Calculated properties

Ti2InGa (space group P4/mmm), neutral Ti vacancy, 32-atom cell; hybrid DFT (HSE06); D(E) averaged from about 0.4 eV below to about 0.4 eV above E_F 0.494 states/eV per atom